Computed values

DFT-PBEsol run on zinc blende ZnSe, Si_Zn, charge state +2 finished: separation between the silicon atom and each of its 4 nearest selenium atoms = 2.33 angstrom, Si–Se stretching force constant for the 4 nearest Se neighbors = 6.6 eV/Å²
LAK on r2SCAN geometries run on amorphous In-Ga-Zn-O (In:Ga:Zn = 2:1:1), Ga atom (neighbours O at 1.82, 1.82 and 1.94 Å; H at 1.63 Å; nearest metal In at 3.10 Å; 1.63 Å from the defect) at an O vacancy holding one H (charge +1; as H on metal; the missing O was bonded to 1 In and 2 Ga; nearest metals Ga at 1.7 Å, Ga at 2.2 Å, In at 2.3 Å, In at 3.0 Å and Zn at 3.4 Å) (remark: such values missed their lab check; a learned potential made the glass; the sign means little, as η is near 1) finished: C_Q (e²qQ/h) of ⁷¹Ga = -20.5 MHz, electric-field-gradient (EFG) asymmetry η = 0.96
rev-vdW-DF2//r2SCAN+rVV10 run on O3 on unterminated Ge(111)-(2×2) adatom/rest-atom surface, molecular adsorbate, areal density 0.60 nm⁻² (remark: the same calculation in r2SCAN+rVV10 missed its lab check; at best metastable, as a reacted form is lower in r2SCAN+rVV10; a bond of the surface opens) finished: energy of adsorption, negative when adsorption is favorable = -2.45 eV
r2SCAN+rVV10 run on hydroxylated m-HfO2(-111) surface (OH coverage: 2.3 nm⁻² terminal, 2.3 nm⁻² bridging), band of the Hf-O stretch of OH bonded to Hf (mixed with the motion of the slab's own bonds; one mode per cell) at the reacting site before the step O-H* + Ru(EtCp)(dmpd) → O-Ru(EtCp)* + Hdmpd (dmpd = 2,4-dimethylpentadienyl), 1.3 nm² per periodic cell (remark: not checked against measurements; less sure, as it couples to atoms that were held) finished: IR intensity per cell with the field normal to the surface = 2.5 km/mol
PW6B95-D3(BJ)//ωB97X-D3(BJ) run on conversion of gaseous Ta((CH3)3CN)(N(CH3)2)3 and SiH4 into gaseous Ta((CH3)3CNH)(N(CH3)2)3(SiH3) via addition (remark: not checked against measurements) finished: 298 K reaction enthalpy = 17.9 kJ mol⁻¹
DD-r2SCAN run on 4H-silicon carbide, interstitial hydrogen atom adjacent to vanadium on the silicon site, k configuration on the Si sublattice, M(q = +1) = 1 μ_B, M(q = 0) = 2 μ_B (remark: such values missed their lab check) finished: Franck–Condon relaxation energy in charge state +1 after a vertical transition from charge state 0 = 0.50 eV, mean number of phonons emitted (Huang–Rhys factor) on relaxing in charge state +1 from the charge 0 geometry = 13, ħΩ (charge +1, +1/0 configuration coordinate) = 33 meV, Franck–Condon relaxation energy in charge state 0 after a vertical transition from charge state +1 = 0.52 eV, mean number of phonons emitted (Huang–Rhys factor) on relaxing in charge state 0 from the charge +1 geometry = 15, ħΩ (charge 0, +1/0 configuration coordinate) = 30 meV
DFT-r2SCAN run on antipolar orthorhombic (Pbca) ZrO2 with La on 6.25% of the cation sites and compensating vacancies on 1.56% of the O sites, clamped to the polar phase's (001) plane at +2% biaxial strain, in its own lowest orientation, one quasi-random Zr30La2O63 cell (remark: not checked against measurements) finished: energy difference from the polar Pca2_1 film, E − E_film(Pca2_1) = -7.3 meV per formula unit
DFT-r2SCAN run on amorphous In-Zn-O with In:Zn = 5:1, O atom (bonded to 3 In at 2.09 to 2.19 Å) (the lower in coupling of 2 such), pristine structure from quench run 7 (remark: such values missed their lab check; a learned potential made the glass) finished: electric quadrupole coupling constant C_Q of the O-17 nucleus = -2.69 MHz, electric-field-gradient (EFG) asymmetry η = 0.87
DFT-r2SCAN run on Ga DB (N_3 back-bonds) with added O, SiO2 on polar Al0.25Ga0.75N, near-interface, in Al0.25Ga0.75N, 0.6 Å from the metal-polar Al0.25Ga0.75N(0001)/SiO2 interface (no. 1) (remark: one site in one model; the site was built around H, so may be tight; a lower structure may be missing; the passivant also bonds to other atoms; not checked against measurements) finished: dissociation energy for release of a free O atom, defect charge q = 0 in both initial and final states = 4.41 eV, dissociation energy for release of a free O atom, defect charge q = -1 in both initial and final states = 7.02 eV, binding energy relative to an isolated O atom with the Fermi level at midgap of Al0.25Ga0.75N (positive = bound) = 4.42 eV, energy released on binding a free O atom with the Fermi level at the bottom of the Al0.25Ga0.75N conduction band = 6.80 eV
RPBE//rev-vdW-DF2 run on MoF5 adsorbed on Si-terminated Mo3Si(110) precovered with 7.4 Cl per nm², slab cell with a surface area of 1.35 nm² (remark: the same calculation in rev-vdW-DF2 missed its lab check on clean surfaces; the layer rearranges into a higher form than its reference, and a lower one may exist; it may split as it lands) finished: Ead (negative = bound) = 1.13 eV
PBEsol on HSE06 geometries run on zinc-blende SiGe (F-43m), Pt on Si's site, an ordered alloy, charge +1, spin 1/2, about C3v symmetry, nucleus: Si with 4 Ge at 2.40 Å, 7.92 Å from the atom with the most spin, mean of 3 alike (remark: sensitive to the k-mesh) finished: site spin magnetisation (Voronoi-cell integration) = 0.010 electrons
PBEsol on HSE06 geometries run on zircon-type hafnium silicate, (H_i–Si_Hf) defect complex, charge 0, spin 1/2, about C1 symmetry, nucleus: Si with 3 O at 1.68 to 1.74 Å, part of the defect and with the most spin (remark: this charge is never the stable one; the isotropic part lacks core polarization) finished: ²⁹Si isotropic hf coupling (Axx + Ayy + Azz)/3 = -1944 MHz, A_dip(²⁹Si) (A∥ = A_iso + 2A_dip) = -51.1 MHz
HSE06 on r2SCAN geometries run on amorphous In-Ga-O with In:Ga = 1:5, Ga atom (bonded to 4 O; 3.39 Å from the defect) at an O vacancy holding one H (charge -1; as H on metal; the missing O was bonded to 1 In and 2 Ga; nearest metals In at 1.8 Å, Ga at 2.0 Å, Ga at 2.2 Å, Ga at 3.3 Å and Ga at 3.5 Å) (remark: such values missed their lab check; a learned potential made the glass; metals trap two of the electrons, and in HSE06 such forms are almost never as stable as charge +1) finished: C_Q (e²qQ/h) of ⁷¹Ga = 22.7 MHz
r2SCAN+rVV10 run on near-interface Si dangling bond (back bonds: 2 Si, 1 O) in HfSiO4 on Si(001), 0.7 Å into the Si from interface 1, the upper (001) face of Si against HfSiO4, total charge 0, reaction: Si-H + HF → Si-F + H2 (remark: one path at one site in one model; not checked against measurements) finished: initial-state energy relative to the isolated neutral passivated site and gas-phase HF = -0.19 eV, E(TS) w.r.t. isolated passivated site (q = 0) + gas-phase HF = 0.27 eV, EFS relative to isolated neutral passivated site + HF(g) = -1.17 eV, reaction energy at infinite separation of reactants and products = -1.32 eV
ωB97M-V/SMD//B3LYP-D4 run on H2O2/NH3 oxidation of the Ge-H bond in the SiGe cluster model GeH2(SiH3)-H, in water, 3 additional explicit water molecules, 1 M preassociated etchant, single-step oxidation (remark: this method missed its lab check; probably too high, as this functional overestimates saddles with a long O-O bond) finished: electronic energy of the transition state relative to the separated reactants (Ge-O forms, H-O forms, Ge-H breaks, O-O breaks and H transfer) = 115.1 kJ/mol
DD-r2SCAN run on m-zirconium dioxide, As_O, O site surrounded by 3 Zr atoms averaging 2.09 Å away, m_tot(q = +2) = 1 μB, m_tot(q = +1) = 0 μB (remark: it has rearranged away from the named sites; one charge is never the lowest (negative U)) finished: (2+/+) defect level above the top of the valence band = 3.13 eV, (2+/+) defect level below the bottom of the conduction band = 2.88 eV
LDA on r2SCAN+rVV10 geometries run on Ta in place of Hf at the 180° domain wall on (010) in polar orthorhombic (Pca21) Hf0.5Zr0.5O2, with the tetragonal pattern kept and the polar layers in register, cations ordered in planes that alternate along c, charge +1, defect at (0, 0, 0) of the non-polar parent's cell, one defect per 53 Å² of wall, wall moving with oxygen staying in its cation tetrahedron (remark: not checked against measurements; uncorrected for its images' field, which can attract the wall; may be far too low, as this method favours a form midway through the step) finished: energy barrier for the domain wall to step through the defect in the easier direction = 0.255 eV, barrier to the wall stepping through the defect in the less favorable direction = 0.305 eV
B3LYP-D4/C-PCM run on Si-Cl bond cleavage in Si(SiH3)3-Cl (cluster model of halogen-etched Si) by aqueous OH⁻, cluster-continuum, 1 added explicit waters, etchant at 1 M, direct pathway without adduct intermediate (remark: this method missed its lab check; rough, as its top isn't a saddle; with so few waters the barrier may be far off) finished: Gibbs free energy rise ΔG (25 °C, between the two barrier-defining points of ωB97M-V) = 32.8 kJ mol⁻¹
rev-vdW-DF2 run on β-Si3N4(0001) with 6.0 NH2 and 6.0 NH per nm², band of the less bonded N-H stretch of hydrogen-bonded NH2 bonded to Hf and Si (one mode per cell) at the reacting site before the step N-HfCl2(NH2)* + NH3 → N-HfCl(NH2)2* + HCl (earlier: HfCl4 binds at N-H and loses Cl as HCl, then NH3 replaces the grafted group's Cl with NH2, releasing HCl), 1.5 nm² cell (remark: such values missed their lab check in r2SCAN+rVV10) finished: ν̃_harm = 3407 cm-1
DFT-HSE06 run on near-interface Ge vacancy in SiO2/Si0.5Ge0.5(001) (Si0.5Ge0.5 pseudomorphic to Si), in the Si0.5Ge0.5, 3.3 Å away from interface 2, site bonded to 2 germanium and 2 silicon atoms (remark: one site in one model) finished: net spin moment, q = 0 = 0.00 Bohr magnetons, shortest interatomic distance across the vacant site, Si-Ge, for charge state q = 0 = 3.03 angstrom
r2SCAN on HSE06 geometries run on rutile tin dioxide, (Zn_Sn–Sb_Sn) defect complex, charge 0, spin 1/2, about Cs symmetry, nucleus: Sn with 6 O at 2.06 to 2.08 Å, 4.8 Å from the atom with the most spin, mean of 2 alike finished: site spin magnetisation (Voronoi-cell integration) = 0.000 electrons
ωB97M-V//r2SCAN+rVV10 run on hydroxylated anatase TiO2(001), with 4.7 terminal OH per nm², reaction O-TiCl3* + H2O → O-TiCl2(OH)* + HCl (co-reactant's ligand exchange; following O-H* + TiCl4 → O-TiCl3* + HCl; the grafted Ti is bonded to one O and one OH of the surface), 1.28 nm² cell (remark: not checked against measurements) finished: reaction energy from separated reactants to separated products, best site found = -0.43 eV
LAK on r2SCAN geometries run on amorphous In-Ga-Zn-O (In:Ga:Zn = 3:1:2), O atom (of a hydroxyl; neighbours Zn at 2.07 Å (which has 4 O), Zn at 2.07 Å (4 O), In at 2.26 Å (6 O); H at 0.967 Å; 0.97 Å from the defect) at an O vacancy holding two H (charge +2; as one H on metal and a hydroxyl; the missing O was bonded to 4 In; nearest metals In at 2.1 Å, In at 2.3 Å, In at 2.3 Å, In at 2.6 Å and Ga at 3.5 Å) (remark: such values missed their lab check; a learned potential made the glass) finished: electric quadrupole coupling constant C_Q of the O-17 nucleus = -6.79 MHz, electric-field-gradient (EFG) asymmetry η = 0.43
rev-vdW-DF2 run on SiI3N(CH3)2(a) → SiI2N(CH3)2(a) + I(a) on the Si-terminated (110) face of Mo5Si3 (remark: not checked against measurements) finished: reaction energy E_rxn, non-interacting separate adsorbates = -1.94 eV